Calculated properties

When PF3-precovered Ir(111) (2.9 PF3 per nm²) with adsorbed H2 (supercell area of 1.03 nm²) is calculated with rev-vdW-DF2, the intra-adsorbate H–H bond length is 0.75 angstrom.
We ran rev-vdW-DF2 on H2 on Al-terminated theta-phase CuAl2(001) with a preadsorbed CH3 density of 8.2 × 10¹⁴ cm⁻² (supercell area of 1.46 nm²) and found that its intra-adsorbate H–H bond length is 0.75 angstrom.
We ran rev-vdW-DF2 on H2 adsorbed on Si-terminated CoSi2(111) with 13.5 × 10¹⁴ atoms/cm² of predeposited Si (supercell area of 1.12 nm²) and found that its intra-adsorbate H–H bond length is 0.75 angstrom.
When H2 on the Al/Ir-terminated (110) surface of IrAl is calculated with rev-vdW-DF2, the intra-adsorbate H–H bond length is 0.75 angstrom.
When H2 adspecies on the Al termination of Al3Ta(110) is calculated with rev-vdW-DF2, the intra-adsorbate H–H bond length is 0.75 angstrom.